free-standing graphene with a trivacancy, repeating cell of 69 sheet atoms / HSE06-D3(BJ) on r²SCAN+rVV10 geometries / net spin moment: 1 μ_B
As vacancy with extra H near the As-terminated In0.5Ga0.5As(001)/Al2O3 interface, 1.1 Å below the upper Al2O3/As-terminated In0.5Ga0.5As(001) interface (interface 1), in the In0.5Ga0.5As / HSE06 hybrid DFT (remark: one site in one model; its depth differs with its charge) / total spin magnetisation in charge state 0: 0.00 μ_B / nearest-neighbour distance of the H atom (H–Al), q = 0: 1.574 Å / IAO-based partial atomic charge on H at total charge 0: -0.23 e
interstitial O near the Al2O3/GaN(0001) interface, 0.0 Å into the GaN from interface 2, the N face, (000-1), of GaN against Al2O3, bonded to 3 Ga at charge +2, bonded to 3 Al at charge -2 / HSE06 hybrid DFT (remark: one site in one model; the defect moves or rebonds away from this site; its depth differs with its charge) / total spin magnetisation in charge state +1: 1 μ_B / nearest-neighbour distance of the O atom (O–Ga), q = +1: 1.936 Å / IAO-based partial atomic charge on O at total charge +1: -0.73 e / Hirshfeld spin population of the most spin-polarized atom, N, charge state +1: 0.40 μ_B
interstitial H near the interfaces of the HfO2/SiO2 stack on Si(110), 0.1 Å into the Si from interface 1, the upper (110) face of Si against SiO2, bonded to 1 O at charge +1, bonded to 1 Si at charge -1 / HSE06 hybrid DFT (remark: one site in one model; its rebonding leaves an atom further out short of a bond) / total spin magnetisation in charge state 0: 1 μ_B / nearest-neighbour distance of the H atom (H–Si), q = 0: 1.486 Å / IAO-based partial atomic charge on H at total charge 0: -0.14 e / Hirshfeld spin population of the most spin-polarized atom, Si, charge state 0: 0.37 μ_B
Ga_Si near the a-SiO2/a-InGaZnO4 interface, z = 0.1 Å into a-SiO2 (z = 0 at interface 1), bonding neighbors: 4 O / HSE06 hybrid DFT (remark: one site in one model) / total spin magnetisation in charge state +1: 0.00 μ_B / nearest-neighbour distance of the Ga atom (Ga–O), q = +1: 1.809 Å / IAO-based partial atomic charge on Ga at total charge +1: 1.10 e
a Si vacancy near the interface of pseudomorphic Si on Si0.75Ge0.25(001), 2.1 Å into the Si0.75Ge0.25 from interface 1, at a site bonded to 4 Si / HSE06 hybrid DFT (remark: one site in one model) / total spin magnetisation in charge state -2: 0.00 μ_B / minimum Si–Si distance across the vacancy (q = -2): 2.58 Å
Ga vacancy near the HfO2/GaAs(110) interface, 3.3 Å into the GaAs from interface 2, lower (110) GaAs surface against HfO2, 4 As nearest neighbours / HSE06 hybrid DFT (remark: one site in one model; the defect moves or rebonds away from this site) / total spin magnetisation in charge state +1: 0.00 μ_B / minimum As–As distance across the vacancy (q = +1): 2.41 Å
interstitial H near the monoclinic ZrO2(001)/amorphous SiO2 interface, host a-SiO2, depth from interface 1: 1.5 Å, bonded neighbors: 1 O at q = +1, 1 Si at q = -1 / HSE06 hybrid DFT (remark: one site in one model; its depth differs with its charge) / total spin magnetisation in charge state +1: 0.00 μ_B / nearest-neighbour distance of the H atom (H–O), q = +1: 0.963 Å / IAO-based partial atomic charge on H at total charge +1: 0.41 e